Calculated properties

At the PBEsol level, Sc2In2Al3N7 (Cm) (remark: doubtful) shows a hole conductivity effective mass (directional harmonic mean) of 1.065 mₑ.
According to r2SCAN+SOC, Sb substituting for Sn (next to 1 Ge, 1 Si and 2 Sn) in Sn3Ge3Si2 (Pm) (1 in 12) (remark: doubtful: it includes the strain energy of another functional's geometry) has a ΔE_sub of 0.22 eV.
At the LDA level, NbWS2Se2 (P3m1) shows a DOS within ~0.4 eV of E_F of 0.381 states/eV per atom.
According to rSCAN, Ti2Ru4SnGe (P4/mmm) (remark: doubtful: it includes the strain energy of another functional's geometry) has an energy of mixing ΔE_mix (reference states: TiRu2Ge and TiRu2Sn, both in space group Fm-3m) of 15.18 meV/atom.
According to Stillinger-Weber (force field), Cd8Hg2TeS3Se6 (Pm) has an aggregate shear-wave velocity V_S of 2.193 km/s and a Debye characteristic temperature from elastic data of 240.9 K.
At the HISS level, an isolated sheet of ZrSSe (P2/m) (4 layers) shows an electron affinity (EA) of 5.28 eV.
According to vdW-DF3-opt2, an Ag_{Ge} center (site 2 of 2) in ScGe2BiSe5 (P3m1) (1 in 8) has a DOS within ~0.4 eV of E_F of 0.160 states/eV per atom.
At the HSE06 level, Hf substituting for Ti in Ba2Ti2O5 (P4/mmm) (1 in 8) shows a DOS within ~0.4 eV of E_F of 0.231 states/eV per atom.
At the HSE06+D3(BJ) level, ordered Nb2Se0.5S0.5 (Imma) shows a volume per atom of 16.6 Å³/atom.
At the PBEsol+SOC level, a neutral Y-on-In antisite (site 2 of 2) in KYIn2Br6 (R3) (30-atom cell) shows a total spin magnetic moment of the cell of 1.999 μB, a highest spin moment of any atom of 0.469 μB and a magnitude of the largest atomic orbital magnetic moment of 0.007 μB.
At the TM level, the (010) surface of FrLi2As (Pmmn) (17.6 Å film) shows an electron affinity (EA) of 2.09 eV.
According to PBEsol, AuInBi (P3m1) has a computed band gap E_g of 0.00 eV.
According to PBEsol, MgTi2Nb (P4/mmm) has a DOS within ~0.4 eV of E_F of 1.264 states/eV per atom.
At the PBEsol level, an Au_{Hg} center (site 3 of 5) in CdHg5Te6 (P1) (1 in 10) shows a ΔE_sub of 0.61 eV.
According to rSCAN, TaMo2B2 (P4/mbm) has a DOS within ~0.4 eV of E_F of 0.441 states/eV per atom.
At the PBEsol level, the (001) surface of WMo2Si6 (Fmmm) (6.8 Å film) shows an E_vac − E_F of 4.31 eV.